Calculated properties

Within HISS, an O vacancy with added H and OH near the interface of SiO2 on the polar faces of 4H-SiC (0.9 Å into the amorphous SiO2 from interface 1, the Si face, (0001), of 4H-SiC against SiO2) (remark: one site in one model; a lower structure may be missing; not checked against measurements) is found to have a binding energy (positive if bound) relative to a free H atom and a free OH radical (charge +2 before and after) of 9.11 eV, a binding energy (positive if bound) relative to a free H atom and a free OH radical (charge +1 before and after) of 9.12 eV, a binding energy (positive if bound) relative to a free H atom and a free OH radical (charge 0 before and after) of 6.58 eV, a binding energy (positive if bound) relative to a free H atom and a free OH radical (Fermi level at the VBM of 4H-SiC) of 9.11 eV, a binding energy (positive if bound) relative to a free H atom and a free OH radical (Fermi level at mid-gap of 4H-SiC) of 7.34 eV and a binding energy (positive if bound) relative to a free H atom and a free OH radical (Fermi level at the CBM of 4H-SiC) of 6.58 eV.